Computed values

CsRhSe<sub>2</sub> (cesium rhodium selenide) [R3m], (11-20) face, 7.8 Å film | HSE06 | EA 2.32 eV
Ga2Te5 [Cmc21], sheet, 1 layer | HLE16 | EA 4.86 eV